Calculated properties

Pd4Cu3Al [I4/mmm, No. 139] was studied in DFT (r2SCAN), where its B0 equals 176 GPa.
Within DFT (r2SCAN), Ca5Sn3H [I4/mcm] is found to have a B0 of 40 GPa.
Sc4Bi2N [I4/mmm] was studied in DFT (r2SCAN), where its B0 equals 78 GPa.
pyrochlore La2Hf2O7 was studied in DFT (r2SCAN), where its B0 equals 175 GPa.
Within DFT (r2SCAN), Co5Se8 [F-43m, No. 216] is found to have a B0 of 70 GPa.
Sr3Au5 [Cmcm] was studied in DFT (r2SCAN), where its B0 equals 40 GPa.
MoPdPt6 [P4/mmm, No. 123] was studied in DFT (r2SCAN), where its B0 equals 265 GPa.
Within DFT (r2SCAN), Pd3Pt4Zn [C2/m, No. 12] is found to have a B0 of 221 GPa.
Within DFT (r2SCAN), SrSi(PO4)2 [C2/m, No. 12] is found to have a B0 of 95 GPa.
Within DFT (r2SCAN), HfTiNb6 [Cmmm, No. 65] is found to have a B0 of 152 GPa.
Within DFT (r2SCAN), MoNi2Pt2 [C2/m, No. 12] is found to have a B0 of 265 GPa.
Within DFT (r2SCAN), FeCo7 [P4/mmm, No. 123] is found to have a B0 of 205 GPa.
Within DFT (r2SCAN), Y2TiZnAs2O2 [P-4m2, No. 115] is found to have a B0 of 87 GPa.
La5AgTe4 [Immm, No. 71] was studied in r²SCAN+rVV10, where its B0 equals 58 GPa.
YbP5 [P21, No. 4] was studied in DFT (r2SCAN), where its B0 equals 56 GPa.
Within DFT (r2SCAN), Zr3TiSb2 [Immm, No. 71] is found to have a B0 of 116 GPa.
TiNbC2 [P4/mmm, No. 123] was studied in DFT (r2SCAN), where its B0 equals 290 GPa.
Cr3(P2O7)2 [P-1, No. 2] was studied in r²SCAN+U, where its B0 equals 90 GPa.
Within DFT (r2SCAN), TmCuB5O10 [Ibam, No. 72] is found to have a B0 of 140 GPa.
Li4As2O7 [P-1, No. 2] was studied in DFT (r2SCAN), where its B0 equals 52 GPa.
Within DFT (r2SCAN), Pd5In3 [Pbam] is found to have a B0 of 144 GPa.
Within r²SCAN+rVV10, GaBi [C2/m, No. 12] is found to have a B0 of 53 GPa.
TlLu(CO3)2 [C2/c, No. 15] was studied in DFT (r2SCAN), where its B0 equals 49 GPa.
Within r²SCAN+U, Cu5FeO8 [F-43m] is found to have a B0 of 190 GPa.